First-principles data

Compound	System	Theory	Remark	Result
pristine TiN(100)	reaction C2H5* + H2 → C2H6 + H* at a full inhibitor layer of iodoethane (bound by EtI → C2H5* + I*; 1.7 per nm²), supercell area of 1.78 nm²	RPBE//r2SCAN+rVV10	r2SCAN+rVV10 missed its lab check on layers' densities and losses	E_TS − E_IS, with the adsorbed state as initial state (IS) 0.71 eV; apparent barrier (transition state vs. separated reactants) 0.79 eV; reaction energy before product desorption, relative to the separated reactants -0.26 eV; reaction energy to the fully separated products, referenced to the separated reactants -0.59 eV; desorption energy of the gaseous by-product -0.33 eV
α-cristobalite SiO₂(101) slab terminated by single silanols at a coverage of 4.9 nm⁻²	reaction O-H* + Ru(PhEt)(Et-chd) → O-Ru(PhEt)(Et-chd·H)* (Ru(PhEt)(Et-chd) = (1-ethyl-1,4-cyclohexadiene)(ethylbenzene)ruthenium), supercell area of 1.63 nm²	ωB97M-V//r2SCAN+rVV10	r2SCAN+rVV10 missed its lab check on barriers; a lower path may exist	E_TS − E_IS, with the adsorbed state as initial state (IS) 0.98 eV; apparent barrier (transition state vs. separated reactants) -0.10 eV
OH-terminated amorphous HfO₂ (6.7 OH nm⁻²)	reaction [C2H2N3]* + HfCl4 → Cl* + [C2H2N3]HfCl3* at a full inhibitor layer of 1,2,4-triazole (bound by triazole + OH* → C2H2N3* + H2O; 4.2 per nm²), supercell area 1.19 nm², p_gas = 10 Pa	transition-state theory on ωB97M-V//r2SCAN+rVV10	not checked against measurements; from a constrained structure, not a true saddle; one patch of a glass that a learned potential made; with estimated vibrations	Arrhenius activation energy referenced to the adsorbed state at 250 °C 0.47 eV; log10 of the rate constant from the adsorbed state in s⁻¹ at 250 °C 8.6; log10(k_−1/s⁻¹) for the reverse step at 250 °C 8.6; log10 of forward reaction events per site per second at 250 °C, disregarding the reverse reaction 4.1
Si(110) slab with one H adsorbed on each Si atom of the top layer	Si3H8 adsorbed, supercell area of 1.25 nm²	r2SCAN+rVV10	-	shift in the slab cell's dipole moment caused by adsorption (positive end towards vacuum counted as positive) -0.01 e Å; shift in the adsorption energy due to zero-point vibrations 0.02 eV; harmonic-limit adsorption entropy at 250 °C, 1 bar -155 J/(mol K)
a-Si₃N₄ with 4.3 NH₂/nm² and 4.3 NH/nm²	(1,3-cyclohexadiene)(methylcyclopentadienyl)iridium adsorbed, supercell area 1.16 nm², p_gas = 10 Pa	transition-state theory on rev-vdW-DF2//r2SCAN+rVV10	not checked against measurements; one patch of a glass that a learned potential made; the slab has a lower form	log10 of the fractional coverage of physisorbed or chemisorbed intact molecules in equilibrium with the gas at 250 °C, not counting reactions -7.3
bare W(110)	reaction Hf(NMe2)4 → C8H23HfN4* + H* (by C-H scission; Hf(NMe2)4 = tetrakis(dimethylamido)hafnium) at a full inhibitor layer of acetone (bound by acetone → C3H5O* + ½ H2; 4.7 per nm²), 1.48 nm² cell	r2SCAN+rVV10	an unconfirmed saddle	Bader charge on the reacting W atom in the transition state 0.35 e; Bader charge on the reacting C atom in the transition state 0.46 e; Bader charge on the reacting H atom in the transition state -0.27 e
Cu2O(100) with 5.6 bridging OH per nm² (a model of copper's native oxide), carrying the product of O-H* + RuCpEt(CO)2 → O-RuEt(CO)2* + CpH	reaction RuEt(CO)2* + H2 → RuH(CO)2* + C2H6, supercell area 1.43 nm², p_gas = 10 Pa	transition-state theory on r2SCAN+rVV10	not checked against measurements; a higher saddle may lie on the way; its electronic state is in doubt; the path was followed in a higher electronic state; the precursor's own reaction is doubtful	log10(k_−1/s⁻¹) for the reverse step at 250 °C 2.4
Ru(0001), with a full layer of H in fcc hollows	reaction Ru(dmbd)(CO)3 → Ru(dmbd)(CO)2* + CO* (Ru(dmbd)(CO)3 = tricarbonyl(2,3-dimethylbutadiene)ruthenium), 1.01 nm² cell, gas at 10 Pa	transition-state theory on rev-vdW-DF2//r2SCAN+rVV10	this method missed its lab check on sticking probabilities; another reaction may be faster; the saddle may be that of another motion; with estimated vibrations	log10 of the rate constant from the adsorbed state in s⁻¹ at 250 °C 4.7
bare cubic TaN(100), distorted	reaction MoO2Cl2 → MoO2Cl* + Cl* at a full inhibitor layer of bis(dimethylamino)dimethylsilane (bound by SiMe2(NMe2)2 → SiC4H12N* + C2H6N*; 1.3 per nm²), 1.54 nm² cell, gas at 10 Pa	transition-state theory on rev-vdW-DF2//r2SCAN+rVV10	not checked against measurements; from a constrained structure, not a true saddle; its electronic state is in doubt; the ideal slab's distortion is peculiar to this cell; with estimated vibrations	log10(k_−1/s⁻¹) for the reverse step at 400 °C 8.2; decadic logarithm of the reaction probability per incident molecule at 400 °C 0.0
Mo(110) (clean surface)	reaction Hf(MeCp)2Me2 → Hf(MeCp)Me2* + MeCp* (Hf(MeCp)2Me2 = dimethylbis(methylcyclopentadienyl)hafnium), supercell area 1.12 nm², p_gas = 10 Pa	transition-state theory on optB88-vdW//r2SCAN+rVV10	r2SCAN+rVV10 missed its lab check on sticking probabilities; a higher saddle may lie on the way; crowded by its periodic images; the adsorbed molecule has a nearly broken bond; the saddle covers only part of the step; the saddle may be that of another motion; with estimated vibrations	log10 of the rate constant from the adsorbed state in s⁻¹ at 250 °C 12.1
Ir(111) (clean surface)	reaction HfCp(NMe2)3 → Hf(NMe2)3* + C5H5* (HfCp(NMe2)3 = (cyclopentadienyl)tris(dimethylamido)hafnium), supercell area 1.02 nm², p_gas = 10 Pa	transition-state theory on r2SCAN+rVV10	this method missed its lab check on sticking probabilities; crowded by its periodic images; the adsorbed molecule has a nearly broken bond; the product can fall back, so it assumes a further step that takes 1 s; with estimated vibrations	log10(r_net / s⁻¹) per site at 150 °C, competing reactions neglected -8.9; log10(r_net / s⁻¹) per site at 250 °C, competing reactions neglected -4.7; log10(r_net / s⁻¹) per site at 350 °C, competing reactions neglected -2.9; log10(r_net / s⁻¹) per site at 450 °C, competing reactions neglected -2.7
Pt(111) (clean surface)	MoO2Cl2 adsorbed on a full inhibitor layer of acetic acid (bound by AcOH → C2H3O2* + ½ H2; 7.2 per nm²), supercell area of 1.67 nm²	r2SCAN+rVV10	not checked against measurements	non-dissociative adsorption energy (negative if bound) -0.61 eV